Simulation summary

Task: estimate the TM result for a Sn_{In} center (next to 4 Bi and 2 Te) in In3BiTe2 (I4/mmm, #139) (site fraction 1/15).
Answer: DOS within ~0.4 eV of EF 0.376 states/eV per atom